LAK on r2SCAN geometries predicts that an O atom (bonded to 3 In; 3.25 Å from the defect) at interstitial H (charge -1; as H on metal; nearest metals In at 1.8 Å, Ga at 1.8 Å, In at 3.1 Å, Ga at 3.1 Å and In at 3.4 Å) in amorphous In-Ga-Zn-O (In:Ga:Zn = 3:1:1) (remark: such values missed their lab check; a learned potential made the glass; usually not the lowest form at this charge) has a quadrupole coupling C_Q of ¹⁷O of 5.21 MHz.